Calculated properties

We ran GGA-PBEsol on the open step along [11-2] on the (111) surface of Ni [Fm-3m] (unreconstructed, one layer high, from the vicinal (465) surface with terraces 12.2 Å wide, for the Ni atom with 11 neighbours within 2.94 Å) and found that its outward displacement from the bulk site (normal to the vicinal surface) is 0.04 Å, its mean change in its bond lengths from the bulk is -0.1 %, its centre of its occupied d states (relative to the Fermi level) is -2.01 eV and its atomic magnetic moment is 0.64 μB.

When the step edge parallel to [-12-10] (vicinal tilt toward (0001)) between (10-11) terraces of cobalt [P63/mmc, no. 194] (one-layer step derived from non-reconstructed vicinal (20-23), 10.0 Å terraces capped by a narrowly spaced plane pair, second most energetically favorable edge termination at the PBEsol level, its lowest-coordination site being Co with 7 nearest neighbors, mean value for Co atoms having 9 neighbors inside a 2.92 Å radius) is calculated with GGA-PBEsol, the outward displacement from the bulk site (normal to the vicinal surface) is -0.03 Å, the mean change in its bond lengths from the bulk is -0.7 %, the centre of its occupied d states (relative to the Fermi level) is -2.03 eV and the atomic magnetic moment is 1.71 μB.